Simulation summary

3R-MoS2, Ni_Mo center
functional: DD-RSH-CAM
remark: less sure for a partly filled d or f shell; a charge may not be stable; this method missed its lab check
(2-/3-) charge transition level above the VBM: 1.34 eV
(2-/3-) charge transition level below the CBM: 0.04 eV

surface reaction CH3OH* + F* ⟶ CH3O* + HF* on the Ir(211) slab
functional: harmonic transition-state theory on rev-vdW-DF2
remark: this method missed its lab check on barriers; the saddle is mainly another motion than the bond's breaking
log10 of the site-normalized forward rate constant in s⁻¹ at unit coverages, 200 °C: 9.4
log10 of the site-normalized forward rate constant in s⁻¹ at unit coverages, 300 °C: 9.7
log10 of the site-normalized forward rate constant in s⁻¹ at unit coverages, 400 °C: 10.0
common logarithm of the rate constant of the back reaction in s⁻¹ per site, at 300 °C and unit coverages: 9.3

α-cristobalite SiO2(101) with 4.9 single silanols per nm², reaction O-SiMe3* + SiH2Cl2 → O-SiH2Cl* + SiMe3Cl (inhibitor's displacement; following O-H* + SiMe3(NMe2) → O-SiMe3* + HNMe2; the grafted Si is bonded to one O of the surface), 1.63 nm² cell
functional: RPBE//r2SCAN+rVV10
remark: not checked against measurements
activation barrier relative to the adsorbed state: 2.73 eV
relative energy of the transition state (zero = separated reactants): 2.95 eV
overall activation energy, largest rise from any state to a later one, with desorption included: 2.95 eV

aluminum oxide (Al2O3) (space group R-3c), corundum-type, under pure shear stress along [01-1-1] on (01-12)
functional: r2SCAN
shortest interatomic distance d(Al–O) at the highest stress for pairs that were neighbours before straining: 1.8 Å
d_max(Al–O) at peak stress over pairs that are neighbors at zero strain: 2.07 Å

antipolar orthorhombic (Pbca) Hf0.5Zr0.5O2 with Sn on 18.8% of the cation sites, stress-free, one quasi-random Hf13Zr13Sn6O64 cell
functional: r2SCAN
remark: not checked against measurements
shortest edge length of the pseudo-cubic unit cell: 5.022 Å
second-longest pseudocubic lattice parameter: 5.077 Å
longest pseudocubic lattice constant: 5.238 Å

Cu_Mo in free-standing monolayer 2H-MoTe2
functional: r2SCAN+rVV10
remark: not checked against measurements
formation energy of the neutral defect referenced to fcc Cu and bcc Mo: 3.31 eV

bare NiAl(110), surface Al atom (bonded to 6 Ni and 3 Al, and to Cl and P of the adsorbate; level with the adsorbate-free surface's top heavy atom) beside reacted PCl3 (split into P (on Al and Ni) and 3 × Cl (on Al and Ni)), coverage 1.08 per nm²
functional: r2SCAN+rVV10
remark: other products may be lower
minimum bond distance r_min(Al–Ni): 2.45 Å
longest Al–Ni bond length: 2.59 Å
minimum Al–Al bond length: 2.87 Å
longest Al–Al bond length: 2.91 Å
r(Al_surf–Cl_ads): 2.33 Å
r(Al_surf–P_ads): 2.48 Å

bare Si(100), with buckled dimers (p(2×2)), C atom (bonded to 3 H and N; one of 8 alike) of intact adsorbed Ti(NMe2)4, coverage 0.85 per nm²
functional: r2SCAN on r2SCAN+rVV10 geometries
remark: partly dissociated, with a bond stretched by over 18%
ground-state q_Bader(C): 0.31 e
Bader charge on C in the core-hole state, including the charge of the hole: -0.80 e
screening electrons gained by the adsorbate with the core hole (Bader count, which overstates charge transfer): 0.18
peak-to-peak variation of the initial-state carbon 1s shift among like atoms: 0.32 eV

a single W adatom on bare θ-TaN(0001), ending in Ta
functional: rev-vdW-DF2
remark: the same calculation in r2SCAN+rVV10 missed its lab check on metal adatoms
energy change on adsorbing an isolated atom on the surface (negative if bound): -6.954 eV

Pd2Si (space group P-62m), Si on Pd's site, the 3f Pd site
functional: r2SCAN + defect scattering theory
remark: not checked against measurements; the crystal distorts easily, so it may depend on the cell; may depend on the cell's size; may not be converged with the cell's size
average residual resistivity per at.% over crystal directions, dilute limit: 26.9 μΩ cm per at.%
a-axis residual resistivity per atomic percent in the dilute limit: 31.5 μΩ cm per at.%
residual resistivity increase per at.% of defects along [001], dilute limit: 17.5 μΩ cm per at.%

RuAl intermetallic (space group Pm-3m), step along [011] on the Al-ended (100) surface, unreconstructed, one layer high, from the vicinal (6 -1 1) surface with terraces 12.6 Å wide, second lowest-energy edge termination in PBEsol at midway chemical potentials, whose least coordinated atom is Al with 4 neighbours, with 1 more Al atom per period than the crystal and its terraces would have
functional: r2SCAN+rVV10 on rescaled PBEsol geometries
remark: such dipoles came out smaller than the few measured ones
electric dipole moment of one repeat length of step (positive for work function change ΔΦ < 0): -0.642 D

aqueous conversion of [Cu(C4H5NO4)(H2O)3] (octahedral, doublet, ligand bound by 1 amine N and 2 carboxyl O) to [Cu(C4H5NO4)(H2O)2] (square pyramidal, doublet, ligand bound by 1 amine N and 2 carboxyl O), balanced by liquid water; ligand, in any protonation state: iminodiacetate
functional: ωB97M-V/SMD//B3LYP-D4 with no outer waters
remark: not checked against measurements
ΔG⦵ at 25 °C: -4.6 kJ/mol

amorphous indium gallium zinc oxide with an atomic ratio of In:Ga:Zn = 1:3:2, O atom (bonded to 2 In and 2 Zn; 3.68 Å from the defect) at interstitial H (charge +1; as a hydroxyl; nearest metals Ga at 2.5 Å, Zn at 2.6 Å, Zn at 2.6 Å, Zn at 2.7 Å and Zn at 2.7 Å)
functional: r2SCAN
remark: not checked against measurements; a learned potential made the glass; without the cell's charged background, about 0.2 eV higher per unit of positive charge; with the core hole its sign may differ
O 1s XPS binding energy shift (initial-state approximation) referenced to the mean of all O sites in the defect-free film: 0.19 eV
initial-state oxygen 1s core-electron binding energy minus that of the same atom without the defect: 0.03 eV

Al3Sc intermetallic (space group Pm-3m), free-standing 0.95 nm diameter [110] nanowire, 24 atoms per unit cell, composition Al18Sc6
functional: r2SCAN
fractional coordination loss 1 − ⟨Z⟩/Z_bulk of the ideal cut (neighbors within 3.47 Å): 28 %
fraction of atoms with CN < CN_bulk in the ideal bulk-truncated structure: 75 %

CH3C(O)NCH2 adsorbed on the Cu(111) surface
functional: RPBE//rev-vdW-DF2
remark: the same calculation in rev-vdW-DF2 missed its lab check
E_ads (negative if bound): -0.09 eV
formation energy w.r.t. CH4(g) + NH3(g) + H2O(g) + H2(g): 5.25 eV

the reaction CH2CCC* + O* → CHCCC* + OH* on Ru(0001)
functional: harmonic transition-state theory on rev-vdW-DF2
remark: this method missed its lab check on barriers
log10 of the site-normalized forward rate constant in s⁻¹ at unit coverages, 200 °C: -3.4
log10 of the site-normalized forward rate constant in s⁻¹ at unit coverages, 300 °C: -0.4
log10 of the site-normalized forward rate constant in s⁻¹ at unit coverages, 400 °C: 1.7
common logarithm of the rate constant of the back reaction in s⁻¹ per site, at 300 °C and unit coverages: 3.9

the reaction CCN* → C2* + N* on Al/Rh-terminated RhAl(110)
functional: harmonic transition-state theory on RPBE//rev-vdW-DF2
log10 of the forward rate constant in s⁻¹ at 200 °C: -13.1
log10 of the forward rate constant in s⁻¹ at 300 °C: -8.7
log10 of the forward rate constant in s⁻¹ at 400 °C: -5.6
common logarithm of the rate constant of the back reaction in s⁻¹ per site, at 300 °C and unit coverages: -3.9

titanium silicide (TiSi2) (space group Fddd), off-center H on Si's site, a < b < c axis setting
functional: r2SCAN
relaxation volume in a 192-site supercell: 0.4 Å³
separation between the defect atom and its nearest Si neighbour: 1.87 Å
off-center displacement of the H defect atom: 1.22 Å
Bader charge of the H defect atom: -0.55 e

antiparallel bilayer of SnS2 on H-MoTe2 sliding from AbA BaC to AbA CbA stacking, stacking order: bottom → top, anions: uppercase, in-plane lattices: strained to match
functional: r2SCAN+rVV10
remark: not checked against measurements
barrier to in-plane interlayer translation out of AbA BaC stacking: 23.20 meV per unit cell
sliding energy barrier per unit area from AbA BaC stacking: 2.076 meV Å⁻²
sliding barrier (out of AbA CbA stacking): 12.78 meV per unit cell
ideal interlayer shear strength for sliding from AbA BaC stacking: 467 MPa

the gas-phase reaction CoCp(CO)(N2) → CoCp(CO) + N2
functional: PBE0-D3(BJ)
remark: a ground state's spin is unsure
Co-N bond length to the leaving ligand in the reactant: 1.775 Å
total WMBO to the leaving ligand: 0.58
inverse compliance constant of the breaking bond: 260 N/m
Bader fragment charge of the leaving ligand before dissociation: -0.20 e
unrelaxed electronic dissociation energy: 57 kJ/mol

InGaZnO4 in a low-density amorphous state at 5.24 g/cm³, 8 O atoms (those within 4 Å of the defect) at an O vacancy holding one H (charge -1; as H on metal; the missing O was bonded to 2 Ga and 1 Zn; nearest metals Ga at 1.8 Å, Zn at 2.0 Å, Ga at 2.8 Å, Zn at 3.1 Å and Zn at 3.6 Å)
functional: r2SCAN
remark: not checked against measurements; a learned potential made the glass; it may ionize in a larger cell; metals trap two of the electrons, and in HSE06 such forms are almost never as stable as charge +1; without the cell's charged background, about 0.2 eV higher per unit of positive charge
mean O 1s ΔBE (initial state, same atoms, defective minus defect-free): 0.00 eV

InAl7N8 (space group Cm), Mo on In's site, an ordered alloy
functional: r2SCAN
remark: the spin is unsure
Mo local moment for q = +1 (PAW sphere): 1.60 μ_B
Mo local moment for q = 0 (PAW sphere): 2.05 μ_B
Mo local moment for q = -1 (PAW sphere): 2.58 μ_B

amorphous Al2O3 film on amorphous In3GaZn2O8, O atom (bonded to 1 Al at 1.76 Å, 1 Ga at 1.99 Å and 1 In at 2.26 Å; 2.7 Å from the defect's centre; 0.6 Å into the amorphous In3GaZn2O8 from the interface) at an O vacancy (charge 0; 2.8 Å into the amorphous In3GaZn2O8 from the interface) in a stack
functional: PBEsol ΔSCF on HSE06 geometries
remark: atoms' shifts narrowly missed their lab check; one small model of the interface; includes a wider rearrangement of the stack; not converged with the cell's size
ΔBE (O 1s, same atom, with defect minus without): -0.14 eV
O 1s chemical shift due to initial-state effects, relative to the same atom in the defect-free system: 0.12 eV

tetragonal-phase HfO2 with space group P42/nmc, epitaxially strained to the (101) plane of the polar phase at -2% biaxial strain, in its own lowest-energy orientation
functional: r2SCAN
remark: the same calculation in r2SCAN+rVV10 missed its lab check
tr(ε^S)/3 (static, relative): 57.2
zero-frequency out-of-plane permittivity, strain-clamped, with the fourfold axis roughly 45° from the film normal: 61.0
lowest principal static dielectric constant at constant strain: 16.2
intermediate principal low-frequency dielectric constant at constant strain, ionic plus electronic: 62.6
highest principal static relative permittivity at constant strain: 92.8